PET-OMAD-S (machine-learned potential) gives Ag<sub>2</sub>ClI in P3m1 (under uniaxial strain of +1% in the [11-20] direction) a mean atomic volume of 29.5 Å³ per atom. DFT (r2SCAN) gives ZrRb<sub>2</sub>Br<sub>6</sub> in Fm-3m a mean atomic volume of 34.7 Å³ per atom.